Compound  Case  Functional  Remark  Relative energy E_rel (bulk P42/mnm rutile = 0) [meV per cation]
2-cation-layer rutile (P42/mnm) TiO2(110) slab in vacuum  clean slab  HSE06 on r²SCAN+rVV10 geometries  not checked against measurements; these methods wrongly put other TiO2 phases below rutile  226.6